DFT results

compound, space group, method, result, measured
IrS2, "C2/m, No. 12", r²SCAN, shear modulus 70.8 GPa; Young's modulus 177 GPa; Poisson ratio 0.25; density 8.52 g/cm³; hydrostatic bulk modulus 102 GPa; universal anisotropy index 1.4, IrS2 (Pnma): density 8.43 g/cm³ (300 K)
Mo3Pd2N, P4132, r²SCAN, elastic constant (C11) 448 GPa; elastic constant (C12) 207 GPa; elastic constant (C44) 139 GPa, -
BaSr3Si2, "Pmc2_1, No. 26", r2SCAN shifted to the HSE06 gap, refractive index at long wavelengths 3.64; electronic permittivity 13.3; refractive index at 589 nm 4.08; birefringence at long wavelengths 0.112; birefringence at 589 nm 0.445; onset of direct absorption at 1 per μm 0.57 eV, -
TiMn2Co5, "I4/mmm, No. 139", r²SCAN, net magnetic moment 1.73 μB/atom, -
Sr3Pt2Sn4, "C2/m, No. 12", r²SCAN, states at the Fermi level per eV per atom of its element (Sr 4d) 0.21; states at the Fermi level per eV per atom of its element (Pt 5d) 0.11; states at the Fermi level per eV per atom of its element (Sn 5s) 0.024; states at the Fermi level per eV per atom of its element (Sn 5p) 0.23, -
Ba2VCl6, "P2_1/c, No. 14", r2SCAN+U+rVV10, largest spin moment within a sphere 2.47 μB; mean spin splitting in the top 1 eV of filled states 0.001 eV; mean spin splitting in the bottom 1 eV of empty states 0.018 eV; best other order less best altermagnet 0.1 meV per magnetic atom, -
MoRh2Pt4, "C2/m, No. 12", r²SCAN, absorption of a small sphere in water (400 to 700 nm) 7.2 μm²/μm³; absorption of a small sphere in water (700 to 1350 nm) 2.0 μm²/μm³, -
YRhPtIn, "F-43m, No. 216", r²SCAN, plasma frequency 5.79 eV; rms Fermi velocity 6.04 ×10⁵ m/s; resistivity times mean free path 9.38 ×10⁻¹⁶ Ω m², -
LaZn10Al2, Fmmm, r²SCAN, plasma frequency 4.97 eV; rms Fermi velocity 7.86 ×10⁵ m/s; resistivity times mean free path 17.1 ×10⁻¹⁶ Ω m²; lowest plasma frequency 4.48 eV; highest plasma frequency 5.78 eV; resistivity times mean free path along best axis 14.0 ×10⁻¹⁶ Ω m², -
TiCu3Al, "Cmcm, No. 63", r²SCAN, elastic constant (C44) 92.3 GPa; elastic constant (C55) 28.9 GPa; elastic constant (C66) 114 GPa, -
Ru2Si, "C2/m, No. 12", r²SCAN, field gradient Vzz (Si) -3.92 ×10²¹ V/m²; field gradient's asymmetry (Si) 0.19, -
CuAuO2, "C2/m, No. 12", r²SCAN, states at the Fermi level 0.47 per eV per atom, -